With PBEsol, we obtain for the (110) surface of Sc2IrAl [P4/mmm] (9.3 Å film) a surface energy of 1.6 J/m². With HSE06, we obtain for a neutral missing Sb atom (site 2 of 4) in a sheet of Sb4SSeTe4 (periodic cell with 20 atoms) a theoretical widest gap near the Fermi level of 0.793 eV and a theoretical gap between filled and empty levels of 0.000 eV. With r²SCAN+D3(BJ), we obtain for HgInTeI [P3m1, no. 156] a lattice constant a of 4.324 Å, a lattice constant c of 9.080 Å, a density of 6.435 g/cm³, a mean distance to the nearest neighbour of 2.796 Å and a mean distance from In to its 4 nearest neighbours of 2.794 Å. With r²SCAN0, we obtain for a neutral missing Rb atom (4-fold site) in Rb4IrO4 [C2/m, no. 12] (periodic cell with 36 atoms) a net spin moment of the cell of 11 μB and a largest spin moment on one atom of 1.482 μB. Calculations on a neutral missing Al atom in Ag2GaAlSe4 [I-4, no. 82] (32-atom host supercell, chemical potentials taken from the elemental phases) with AM05 (remark: doubtful: it includes the strain energy of another functional's geometry) yield a formation energy of 4.0 eV. Calculations on a (110) film of Mn2Fe3Co2 (about 11 Å thick (on the ordered crystal's own axes), with Pd for the outermost Co) with HSE06 (remark: doubtful) yield a work function of 4.3 eV. With WC, we obtain for Na2LiRhH6 (110) [Fm-3m, no. 225] (5.1 Å thick film) a theoretical band gap of 3.1 eV. With r2SCAN, we obtain for HfTiSe4 [Imma] a formation energy of -1.4 eV per atom.